Simulation summary

In3GaTe2S2 [P3m1] | MACE-MPA-0+D3(BJ) (machine-learned potential) | formation energy from the elements: -0.4 eV atom⁻¹
ordered MnSb₀.₅As₀.₅ [No. 164], (2+2) SL | DFT-PBEsol | formation energy from the elements: -0.1 eV atom⁻¹
ordered Na₀.₅Li₀.₅AlS₂ [No. 156], (2+2) SL | DFT-PBE | formation energy from the elements: -1.0 eV atom⁻¹
ZnAgMn₆CN [No. 99], (1+1) SL | DFT-PBEsol | formation energy from the elements: -0.1 eV atom⁻¹
BaCaZrNbO6 [Amm2], 2 + 2 superlattice | LAK (remark: doubtful: it includes the strain energy of another functional's geometry) | formation energy from the elements: -3.3 eV atom⁻¹
SnHfSrBaO₆ [No. 216], (1+1) SL | DFT-r2SCAN | formation energy from the elements: -3.1 eV atom⁻¹
ordered Cd₀.₇₅Zn₀.₂₅S₀.₅Te₀.₂₅Se₀.₂₅ [No. 6], (2+2) SL | DFT-PBEsol (remark: doubtful: it includes the strain energy of another functional's geometry) | formation energy from the elements: -0.5 eV atom⁻¹
Ti₂PI [No. 187] | revTPSS | formation energy from the elements: -0.7 eV atom⁻¹
Ni₂Pd₂Co₂FeMn [No. 47], (2+2) SL | SevenNet-l3i5 (machine-learned potential) | formation energy from the elements: 0.0 eV atom⁻¹
ordered Al₀.₅In₀.₅BSb₂ [No. 115], (2+2) SL | PBE+D3(BJ) | formation energy from the elements: 0.4 eV atom⁻¹
Hg2SeS [P3m1] | DFT (LDA) (remark: doubtful: it includes the strain energy of another functional's geometry) | formation energy from the elements: -0.2 eV atom⁻¹
ZrTaGe2Si2 [C2], 1 + 1 superlattice | MS2 (remark: doubtful: it includes the strain energy of another functional's geometry) | formation energy from the elements: -0.4 eV atom⁻¹
TaNb3Bi2P2 [Pmm2] | rSCAN (remark: doubtful: it includes the strain energy of another functional's geometry) | formation energy from the elements: -0.2 eV atom⁻¹
Nb₂VTaAs₂P₂ [No. 31], (2+2) SL | DFT-PBEsol | formation energy from the elements: -0.8 eV atom⁻¹
AgCuLi₂F₄ [No. 187], (1+1) SL | DFT-r2SCAN (remark: doubtful: it includes the strain energy of another functional's geometry) | formation energy from the elements: -2.1 eV atom⁻¹
PbHgO₃ [No. 167] | DFT-PBEsol | formation energy from the elements: -0.7 eV atom⁻¹
Al₂Fe₄WV [No. 123], (1+1) SL | DFT-PBEsol | formation energy from the elements: -0.3 eV atom⁻¹
α-ferrous sulfate | TPSS (remark: doubtful: it includes the strain energy of another functional's geometry) | formation energy from the elements: -1.2 eV atom⁻¹ [lab value: formation enthalpy -928.85 kJ/mol (298 K)]
NiPt₂Fe [No. 47] | PET-OMat-S (machine-learned potential) | formation energy from the elements: -0.2 eV atom⁻¹
TiVNbHfSi₈ [No. 8], (1+1) SL | DFT (LDA) (remark: doubtful: it includes the strain energy of another functional's geometry) | formation energy from the elements: -0.5 eV atom⁻¹
Cd2SSe [P-4m2] | PET-MAD-S 1.6 (machine-learned potential) | formation energy from the elements: -0.8 eV atom⁻¹
Janus SnSSe [No. 156] | PBEsol+D3(BJ) | formation energy from the elements: -0.5 eV atom⁻¹
Al₂In₂PNSb₂ [No. 156], (1+1) SL | DFT-PBEsol | formation energy from the elements: -0.1 eV atom⁻¹
Mo₂TiHfCN₃ [No. 156], (1+1) SL | DFT-PBE | formation energy from the elements: -0.7 eV atom⁻¹